H-terminated Si(100)-(2×1) (one H per dimer atom), Nb atom (bonded to H and 5 Cl) of intact adsorbed NbCl5, at a coverage of 0.85/nm²
functional: HSE06 ΔSCF on r2SCAN+rVV10 geometries
remark: its lab check passed, but had no case like this; its calibration, in a metal, may not carry over; less sure, as electrons probably drifted into a level that the hole pulls down; less sure for a transition metal in a compound
core-level Nb 3d5/2 binding energy (from the vacuum level of the adsorbate-free surface, calibrated to one measured line): 212.31 eV

gaseous niobium pentachloride (NbCl5), Nb atom (bonded to 5 Cl), isolated gas-phase molecule
functional: RPBE ΔSCF on r2SCAN+rVV10 geometries
remark: its lab check passed, but lacked some of these elements; its calibration, in a metal, may not carry over; less sure for a transition metal in a compound
core-level Nb 3d5/2 binding energy (from the vacuum level, calibrated to one measured line): 214.17 eV

bare Nb(110), surface Nb atom (bonded to 14 Nb; 2.2 Å below the surface's top heavy atom; one of 16 alike)
functional: PBEsol ΔSCF on r2SCAN+rVV10 geometries
remark: its lab check passed, but had no case like this
core-level Nb 3d5/2 binding energy (from the Fermi level, calibrated to one measured line): 202.35 eV
core-level Nb 3d5/2 binding-energy shift (relative to the substrate's own line): 0.08 eV

amorphous Al2O3 surface with OH at an areal density of 7.2 nm⁻², Nb atom (bonded to 5 Cl, and to O of the surface) of intact adsorbed NbCl5, at a coverage of 0.90/nm²
functional: r2SCAN ΔSCF on r2SCAN+rVV10 geometries
remark: its lab check passed, but had no case like this; one small patch, and a learned potential made the glass; the surface is metastable, as it has a lower form; its calibration, in a metal, may not carry over; less sure, as electrons probably drifted into a level that the hole pulls down; less sure for a transition metal in a compound
core-level Nb 3d5/2 binding energy (from the vacuum level of the adsorbate-free surface, calibrated to one measured line): 213.06 eV

gaseous (tert-butylimido)tris(diethylamido)niobium (Nb(NtBu)(NEt2)3), Nb atom (bonded to 4 N), isolated gas-phase molecule
functional: HSE06 ΔSCF on r2SCAN+rVV10 geometries
remark: its lab check passed, but lacked some of these elements; its calibration, in a metal, may not carry over; less sure for a transition metal in a compound
core-level Nb 3d5/2 binding energy (from the vacuum level, calibrated to one measured line): 209.61 eV

bare Rh(111), Nb atom (in Cl4Nb; bonded to 4 Cl, and to 3 Rh of the surface) of reacted NbCl5 (split into Cl4Nb (on Rh) and Cl (on Rh)), coverage 1.01 per nm²
functional: PBEsol ΔSCF on r2SCAN+rVV10 geometries
remark: its lab check passed, but had no case like this; its calibration, in a metal, may not carry over; other products may be lower; less sure for a transition metal in a compound
core-level Nb 3d5/2 binding energy (from the Fermi level, calibrated to one measured line): 204.44 eV